crystal  space group  method  remark  total energy with respect to the NaCl-type structure [meV per atom]
GeSe  Ibam  LDA  doubtful: it includes the strain energy of another functional's geometry  123.9
GeTe  F-43m, #216  GGA-PBEsol  doubtful: it includes the strain energy of another functional's geometry  361.3